| crystal | space group | case | method | remark | work function φ [eV] |
|---|---|---|---|---|---|
| CrRu2Zn | P4/mmm | (110) surface, 4.1 Å film | DFT-PBEsol | - | 4.7 |
| NbAu4 | - | (0001) film, about 12 Å thick ({111} on the underlying cubic axes), with Hg for the outermost Au | DFT-r2SCAN | - | 4.3 |
| NbRuRhAl (110) | P4mm | 8.5-Å-thick slab | DFT-PBEsol | - | 4.5 |
| Ta$_3$W | - | slab cut parallel to the (110) plane, ~9 Å thick, outermost W replaced by V | DFT-r2SCAN | - | 4.8 |
| BaAuSn | P-6m2 | (11-20) surface, 4.9 Å film | DFT-PBEsol | - | 3.4 |
| MoNi8 | I4/mmm | (100) surface, 11.2 Å film | DFT-PBEsol | doubtful: the cells may be in different spin or electronic states, so their differences needn't come from the stated change | 4.9 |
| Pb3S2Te | C2/c | (010) surface, 6.5 Å film | DFT-r2SCAN | - | 4.5 |
| Mg$_4$Sn$_3$ (100) | Immm | 8.1-Å-thick slab | DFT-r2SCAN | - | 3.6 |